First-principles data

| Crystal | Symmetry | System | Theory | Remark | Result |
|---|---|---|---|---|---|
| Pt1 Se4 Sn1 | P-3m1 | - | PBE+D3(BJ) | - | density of states within about 0.2 eV of the Fermi level 0.164 states/eV per atom |
| NbPtS2Se2 | P3m1 | - | PBE+D3(BJ) | - | density of states within about 0.2 eV of the Fermi level 0.510 states/eV per atom |
| CoNiSi2 | P4/mmm | - | PBEsol | - | density of states within about 0.2 eV of the Fermi level 0.526 states/eV per atom; mean Fermi velocity 4.120 10⁵ m/s |
| Ir1 Pd1 Si1 | P-62m | - | PBE | - | density of states within about 0.2 eV of the Fermi level 0.640 states/eV per atom |
| NbWS2Se2 | - | sheet | GFN1-xTB (tight binding) | doubtful: it relaxed to a cell whose proportions differ from the given one's by over 8% | density of states within about 0.2 eV of the Fermi level 0.389 states/eV per atom |
| fcc Ga | - | - | LAK | - | density of states within about 0.2 eV of the Fermi level 0.371 states/eV per atom; mean Fermi velocity 16.83 10⁵ m/s |
| Nb1 S2 Se2 Sn1 | Cm | +1.8% shear strain between [010] and [100] | r2SCAN+rVV10 | - | density of states within about 0.2 eV of the Fermi level 0.411 states/eV per atom |
| As2 Cu1 Ni1 Sr1 | I-4m2 | +2.25% biaxial strain in the (110) plane | PBE | - | density of states within about 0.2 eV of the Fermi level 0.472 states/eV per atom |
| Nb1 Se3 Te1 W1 | P3m1 | - | rVV10 | - | density of states within about 0.2 eV of the Fermi level 0.616 states/eV per atom |
| C3 Ge2 Hf1 Si4 | I-4m2 | -3% uniaxial strain along [001] | PBEsol | - | density of states within about 0.2 eV of the Fermi level 0.279 states/eV per atom; uniaxial stress, positive in tension -3.482 GPa |
| Al2 In2 N1 Sb3 | R3m | - | LDA | - | density of states within about 0.2 eV of the Fermi level 0.224 states/eV per atom |
| MnFe4Co3 | Pm | - | LDA | - | density of states within about 0.2 eV of the Fermi level 1.248 states/eV per atom; spin polarisation near the Fermi level -3.06 %; largest spin moment on one atom 2.418 μB |
| Mg1 Si1 Sr1 | P4/nmm | - | r2SCAN | - | density of states within about 0.2 eV of the Fermi level 0.055 states/eV per atom; shear modulus (Hill average) 34.48 GPa; Young's modulus (Hill average) 82.62 GPa; elastic constant C11 100.8 GPa; elastic constant C12 12.02 GPa; elastic constant C13 28.66 GPa |
| Pt1 Rh1 | R-3m | -0.8% biaxial strain in the (0001) plane | LDA | - | density of states within about 0.2 eV of the Fermi level 1.657 states/eV per atom; mean Fermi velocity 4.364 10⁵ m/s |
| HgRuP2 | R3m | at 3 GPa | rev-vdW-DF2 | - | density of states within about 0.2 eV of the Fermi level 0.764 states/eV per atom; mean Fermi velocity 3.876 10⁵ m/s |
| Pd1 Si1 | F-43m | at 12 GPa | PBEsol | - | density of states within about 0.2 eV of the Fermi level 0.400 states/eV per atom; mean Fermi velocity 10.42 10⁵ m/s |